Computed values

formula; symmetry; theory; volume [Å3/atom]
In2SeS; No. 160; rev-vdW-DF2; 28.2